| Compound | System | Theory | Effective coordination of N atoms | Average bond length l_av of N [Å] |
|---|---|---|---|---|
| zb-AlN:Be,Si with Be on 16.7% and Si on 16.7% of cation sites | 0 GPa, Al32Be8Si8N48 quasirandom supercell, single configuration | r²SCAN+rVV10 | 3.9 | 1.840 |
| AlN, layered hexagonal, buckling suppressed by constraint, cation-site dopants In (12.5%) and Gd (12.5%) | 0 GPa, Al36In6Gd6N48 quasirandom supercell, single configuration | r²SCAN+rVV10 | 3.9 | 1.989 |